Calculated properties

At the r2SCAN+rVV10 level, a wurtzite-type Al0.67Sc0.33N(0001) capacitor with Ti-terminated TiN(111) electrodes at zero bias (8 cation planes thick, ordered alloy with zigzag chains of the rarer cation, rock-salt TiN strained to fit the film, abrupt single-domain model, polarized from bottom to top, with one added H atom in the layer of cation plane 7 from the bottom, one per 55 Å², neutral cell, planes counted from the interface that the polarization points away from) (remark: not checked against measurements; the electrode is strained by up to 5.6%) shows a band shift due to the defect at cation plane 7, relative to EF of -0.68 eV and a band shift due to the defect at cation plane 8, relative to EF of -0.31 eV. At the r2SCAN+rVV10 level, a wurtzite AlN(0001) slab between two RhAl(110) contacts held at equal potential (8 cation planes thick, CsCl-type RhAl strained to fit the film, abrupt single-domain model, polarized from bottom to top, with one N moved from the film's outermost layer into the electrode at the top interface, one per 83 Å², neutral cell, planes counted from the interface that the polarization points away from) (remark: not checked against measurements; the electrode is strained by up to 6.4%) shows a band shift due to the defect at cation plane 7, relative to EF of -0.19 eV and a band shift due to the defect at cation plane 8, relative to EF of -0.22 eV.